Compound; Space group; System; Method; Result
Ca3Ag3PSb2; P-6, no. 174; -; PET-OMat-S (machine-learned potential); K_0 54 GPa
CuSn2ZnO4; P4/nmm, no. 129; in the CdSn2ZnO4 lattice; PBE+D3(BJ); "average distance from each atom to its closest neighbor 2.079 Å; average Cu-site bond length (4 nearest neighbors) 2.001 Å"
Hf3ZrO8; P-42m, no. 111; biaxial ε_∥ = +1.6%, (001) plane; PBE; relative change in the (001) interplanar spacing -0.597 %
SnSi2C3; Imm2; -; PET-MAD-S 1.6 (machine-learned potential); K_0 188 GPa